DFT results

At the LAK on r2SCAN geometries level, a Zn atom (neighbours O at 1.99, 2.01 and 2.07 Å; H at 1.66 Å; nearest metal Zn at 2.88 Å; 1.66 Å from the defect) at interstitial H (charge -1; as H on metal; nearest metals Zn at 1.7 Å, Zn at 1.7 Å, Zn at 2.6 Å, Zn at 2.7 Å and Zn at 3.0 Å) in amorphous mixed oxide of indium, gallium and zinc in the atomic proportions 2:1:3 (remark: such values missed their lab check; a learned potential made the glass; usually not the lowest form at this charge; includes a lasting rearrangement of the glass) shows a QCC C_Q for Zn-67 of 20.6 MHz and a η (EFG) of 0.24.

At the r²SCAN level, a Zn atom (with a share of the trapped electrons; neighbours O at 1.98, 2.03 and 2.04 Å; nearest metal Zn at 2.35 Å; 2.24 Å from the defect) at interstitial H (charge -1; as a hydroxyl; nearest metals Zn at 2.2 Å, In at 2.5 Å, Zn at 2.5 Å, Zn at 2.6 Å and Zn at 2.7 Å) in amorphous In-Zn-O with In:Zn = 1:2 (remark: such values missed their lab check; a learned potential made the glass; it may ionize in a larger cell; metals trap two of the electrons, and in HSE06 such forms are almost never as stable as charge +1; includes a lasting rearrangement of the glass) shows a QCC C_Q for Zn-67 of -12.0 MHz and a η (EFG) of 0.86.

At the LAK on r2SCAN geometries level, a Zn atom (bonded to 5 O; 3.62 Å from the defect) at an O vacancy (charge 0; the missing O was bonded to 1 In and 2 Ga; nearest metals Ga at 1.6 Å, Ga at 1.6 Å, In at 2.9 Å, Ga at 3.1 Å and Zn at 3.1 Å) in amorphous In-Ga-Zn oxide (In:Ga:Zn = 1:2:1) (remark: such values missed their lab check; a learned potential made the glass) shows a QCC C_Q for Zn-67 of -22.6 MHz.

At the LAK on r2SCAN geometries level, a Zn atom (bonded to 4 O; 3.98 Å from the defect) at an O vacancy (charge 0; the missing O was bonded to 4 Zn; nearest metals Zn at 1.5 Å, Zn at 1.5 Å, Zn at 1.9 Å, Zn at 2.4 Å and Zn at 3.4 Å) in amorphous Ga-Zn-O with Ga:Zn = 1:5 (remark: such values missed their lab check; a learned potential made the glass) shows a QCC C_Q for Zn-67 of -17.9 MHz.

At the LAK on r2SCAN geometries level, a Zn atom (bonded to 4 O at 1.96 to 2.16 Å) in amorphous mixed oxide of indium, gallium and zinc in the atomic proportions 3:1:1 (defect-free, melt-quenched sample 7) (remark: such values missed their lab check; a learned potential made the glass) shows a QCC C_Q for Zn-67 of 14.7 MHz.

According to r2SCAN with semicore states, a Zn atom (bonded to 4 O at 1.93 to 1.99 Å) (the higher in coupling of 2 such) in amorphous Ga-Zn-O with Ga:Zn = 1:2 (defect-free, melt-quenched sample 6) (remark: such values missed their lab check; a learned potential made the glass) has a QCC C_Q for Zn-67 of 10.8 MHz.

At the HSE06 on r2SCAN geometries level, a Zn atom (neighbours O at 1.92, 2.09 and 2.11 Å; H at 1.71 Å; nearest metal Zn at 2.72 Å; 1.71 Å from the defect) at an O vacancy holding two H (charge 0; as two H on metals; the missing O was bonded to 1 Ga and 2 Zn; nearest metals Ga at 1.8 Å, Zn at 2.0 Å, Zn at 2.1 Å, Zn at 2.8 Å and Zn at 3.7 Å) in amorphous Ga-Zn oxide (Ga:Zn = 1:1) (remark: such values missed their lab check; a learned potential made the glass; the sign means little, as η is near 1) shows a QCC C_Q for Zn-67 of -18.9 MHz and a η (EFG) of 0.89.

At the r²SCAN level, a Zn atom (bonded to 4 O; 2.73 Å from the defect) at interstitial H (charge -1; as H on metal; nearest metals Ga at 1.6 Å, In at 2.2 Å, Zn at 2.6 Å, Zn at 2.7 Å and Ga at 3.6 Å) in amorphous mixed oxide of indium, gallium and zinc in the atomic proportions 1:1:2 (remark: such values missed their lab check; a learned potential made the glass; usually not the lowest form at this charge; includes a lasting rearrangement of the glass) shows a QCC C_Q for Zn-67 of -11.0 MHz and a η (EFG) of 0.62.

According to r2SCAN with semicore states, a Zn atom (bonded to 4 O at 1.93 to 2.04 Å) in amorphous mixed oxide of indium, gallium and zinc in the atomic proportions 2:1:2 (defect-free, melt-quenched sample 6) (remark: such values missed their lab check; a learned potential made the glass) has a QCC C_Q for Zn-67 of 21.5 MHz.

According to LAK on r2SCAN geometries, a Zn atom (neighbours O at 1.91, 1.96 and 2.04 Å; H at 1.72 Å; nearest metal Zn at 2.76 Å; 1.72 Å from the defect) at an O vacancy holding two H (charge 0; as two H on metals; the missing O was bonded to 1 In, 1 Ga and 2 Zn; nearest metals Zn at 1.9 Å, Zn at 2.0 Å, In at 2.2 Å, Ga at 2.3 Å and Ga at 3.6 Å) in amorphous mixed oxide of indium, gallium and zinc in the atomic proportions 1:4:1 (remark: such values missed their lab check; a learned potential made the glass; includes a lasting rearrangement of the glass) has a QCC C_Q for Zn-67 of -21.2 MHz and a η (EFG) of 0.80.

At the LAK on r2SCAN geometries level, a Zn atom (bonded to 4 O; 3.79 Å from the defect) at interstitial H (charge -1; as H on metal; nearest metals Zn at 1.7 Å, Ga at 1.7 Å, Ga at 3.2 Å, Ga at 3.3 Å and Ga at 3.4 Å) in amorphous Ga-Zn oxide (Ga:Zn = 2:1) (remark: such values missed their lab check; a learned potential made the glass; usually not the lowest form at this charge; includes a lasting rearrangement of the glass) shows a QCC C_Q for Zn-67 of -17.3 MHz.

At the r²SCAN level, a Zn atom (neighbours O at 1.92, 1.94 and 2.03 Å; H at 1.77 Å; nearest metal Zn at 2.73 Å; 1.77 Å from the defect) at an O vacancy holding one H (charge +1; as H on metal; the missing O was bonded to 1 In and 3 Zn; nearest metals Zn at 2.0 Å, In at 2.2 Å, Zn at 2.3 Å, In at 3.0 Å and Zn at 3.1 Å) in amorphous In-Zn-O with In:Zn = 1:1 (remark: such values missed their lab check; a learned potential made the glass; includes a lasting rearrangement of the glass) shows a QCC C_Q for Zn-67 of -13.4 MHz and a η (EFG) of 0.48.

According to r2SCAN with semicore states, a Zn atom (bonded to 5 O at 2.01 to 2.15 Å) in amorphous In-Ga-Zn oxide (In:Ga:Zn = 1:1:4) (defect-free, quenched sample 5) (remark: such values missed their lab check; a learned potential made the glass) has a QCC C_Q for Zn-67 of 19.0 MHz.

At the LAK on r2SCAN geometries level, a Zn atom (bonded to 4 O at 1.91 to 2.50 Å) in amorphous mixed oxide of indium, gallium and zinc in the atomic proportions 1:3:6 (defect-free, melt-quenched sample 6) (remark: such values missed their lab check; a learned potential made the glass) shows a QCC C_Q for Zn-67 of 36.9 MHz.

According to LAK on r2SCAN geometries, a Zn atom (bonded to 4 O at 1.95 to 1.99 Å) in amorphous In-Zn-O with In:Zn = 1:5 (defect-free, melt-quenched sample 3) (remark: such values missed their lab check; a learned potential made the glass) has a QCC C_Q for Zn-67 of 19.7 MHz.

According to HSE06 on r2SCAN geometries, a Zn atom (bonded to 4 O; 2.46 Å from the defect) at an O vacancy with one H 4.2 Å away (charge -1; as H on metal; the missing O was bonded to 2 In and 1 Zn; the metals nearest to the vacant site are In at 1.6 Å, In at 1.8 Å, Zn at 2.2 Å, Zn at 2.6 Å and In at 3.4 Å) in low-density non-crystalline InGaZnO4 (mass density 5.24 g/cm³) (remark: such values missed their lab check; a learned potential made the glass; metals trap two of the electrons, and in HSE06 such forms are almost never as stable as charge +1) has a QCC C_Q for Zn-67 of 20.7 MHz.

At the LAK on r2SCAN geometries level, a Zn atom (bonded to 4 O; 3.39 Å from the defect) at an O vacancy holding two H (charge +2; as one H on metal and a hydroxyl; the missing O was bonded to 4 In; nearest metals In at 1.9 Å, In at 2.0 Å, In at 2.4 Å, In at 2.6 Å and In at 3.3 Å) in amorphous In-Zn-O with In:Zn = 2:1 (remark: such values missed their lab check; a learned potential made the glass; includes a lasting rearrangement of the glass) shows a QCC C_Q for Zn-67 of 14.9 MHz.

At the r²SCAN level, a Zn atom (bonded to 4 O and 1 H; to 4 O without the defect; 1.97 Å from the defect) at an O vacancy holding one H (charge +1; as H on metal; the missing O was bonded to 4 Zn; nearest metals Zn at 1.9 Å, Zn at 2.0 Å, Zn at 2.0 Å, Zn at 3.0 Å and Zn at 3.5 Å) in amorphous In-Zn-O with In:Zn = 1:3 (remark: such values missed their lab check; a learned potential made the glass) shows a QCC C_Q for Zn-67 of 10.7 MHz and a η (EFG) of 0.82.

According to r2SCAN with semicore states, a Zn atom (bonded to 4 O at 1.93 to 1.98 Å) in amorphous mixed oxide of indium, gallium and zinc in the atomic proportions 5:1:6 (defect-free, melt-quenched sample 7) (remark: such values missed their lab check; a learned potential made the glass) has a QCC C_Q for Zn-67 of 17.6 MHz.

According to r2SCAN with semicore states, a Zn atom (bonded to 4 O at 1.90 to 2.01 Å) in amorphous mixed oxide of indium, gallium and zinc in the atomic proportions 10:1:1 (defect-free, melt-quenched sample 6) (remark: such values missed their lab check; a learned potential made the glass) has a QCC C_Q for Zn-67 of -17.6 MHz.

According to r²SCAN, a Zn atom (bonded to 4 O; 3.98 Å from the defect) at an O vacancy (charge +2; the missing O was bonded to 2 In and 1 Ga; nearest metals Ga at 2.2 Å, In at 2.3 Å, In at 2.4 Å, Zn at 3.0 Å and In at 3.0 Å) in amorphous In-Ga-Zn oxide (In:Ga:Zn = 4:1:1) (remark: such values missed their lab check; a learned potential made the glass; includes a lasting rearrangement of the glass) has a QCC C_Q for Zn-67 of 15.2 MHz and a η (EFG) of 0.88.

According to r²SCAN, a Zn atom (bonded to 5 O; 2.96 Å from the defect) at interstitial H (charge +1; as a hydroxyl; nearest metals Ga at 2.3 Å, Ga at 2.5 Å, Ga at 2.5 Å, Ga at 2.9 Å and Zn at 3.0 Å) in amorphous In-Ga-Zn oxide (In:Ga:Zn = 2:3:1) (remark: such values missed their lab check; a learned potential made the glass; includes a lasting rearrangement of the glass) has a QCC C_Q for Zn-67 of -22.6 MHz and a η (EFG) of 0.81.

According to r²SCAN, a Zn atom (bonded to 6 O; to 5 O without the defect; 3.01 Å from the defect) at interstitial H (charge -1; as a hydroxyl; nearest metals Zn at 2.4 Å, Zn at 2.6 Å, Ga at 2.7 Å, In at 2.7 Å and In at 3.0 Å) in amorphous In-Ga-Zn oxide (In:Ga:Zn = 3:2:1) (remark: such values missed their lab check; a learned potential made the glass; metals trap two of the electrons, and in HSE06 such forms are almost never as stable as charge +1; includes a lasting rearrangement of the glass) has a QCC C_Q for Zn-67 of 13.4 MHz and a η (EFG) of 0.67.

According to r2SCAN with semicore states, a Zn atom (bonded to 4 O at 1.92 to 2.06 Å) in amorphous In-Ga-Zn oxide (In:Ga:Zn = 1:3:2) (defect-free, quenched sample 8) (remark: such values missed their lab check; a learned potential made the glass) has a QCC C_Q for Zn-67 of -19.2 MHz.